When alpha-quartz SiO2 (space group P3221) (+2.4% biaxial strain in the (0001) plane, other dimensions held) is calculated with PET-OMAD-S+D3(BJ) (machine-learned potential), the elastic strain energy is 3.657 meV/atom and the average in-plane stress (σ<sub>xx</sub> + σ<sub>yy</sub>)/2 (tensile > 0) is 1.913 GPa.
When SiGe (space group Cm) is calculated with DFT-LDA, the average volume per atom is 20.9 Å³/atom.